compound & space group & case & functional & result \\
\hline
CrCo5Ga4 & P4/mmm & (101) surface, 8.3 Å film & optB86b-vdW & D(E) averaged from about 0.2 eV below to about 0.2 eV above E$_F$ 0.842 states/eV per atom; near-E$_F$ spin polarization 18.01 %; highest spin magnetic moment among all atomic sites 1.377 μ_B \\
orthorhombic GeO$_4$Sn(001) slab & Pmmm & thickness t = 9.8 Å & r²SCAN & conduction band minimum below the vacuum level 5.52 eV \\
CdMn2Br6 & C2/m & - & LDA & highest spin magnetic moment among all atomic sites 4.327 μ_B \\
Ta3Mo2 & R-3m & Ti substituting for Ta (next to 7 Mo and 7 Ta), 1 in 21 & r²SCAN & D(E) averaged from about 0.4 eV below to about 0.4 eV above E$_F$ 0.764 states/eV per atom \\
orthorhombic Al$_2$IrSc(001) slab & Cmcm & thickness t = 7.0 Å & r²SCAN & surface energy σ 1.70 J m-2 \\
trigonal GaIn$_7$S$_3$Se$_5$ & P3m1 & - & rVV10 & computed E$_{gap}$ (HOMO-LUMO) 0.091 eV \\
rhombohedral S$_3$Sc$_2$(10$\bar{1}$0) slab & R$\bar{3}$c & thickness t = 7.4 Å & HSE06 & nearest-neighbor distance averaged over all atoms 2.421 Å; extent of the slab's atomic coordinates along the surface normal 5.777 Å; shortest interatomic distance 2.335 Å \\
rhombohedral AuCNb$_2$ & R3m & - & PET-OMat-S (machine-learned potential) & C$_{44}$ 58.82 GPa; Voigt-Reuss-Hill Poisson ratio ν$_{VRH}$ 0.338; longitudinal acoustic velocity (polycrystalline average) 4.906 km s⁻¹; transverse acoustic velocity v$_T$ in polycrystalline form 2.426 km s⁻¹; θ$_D$ from elastic constants 326.8 K \\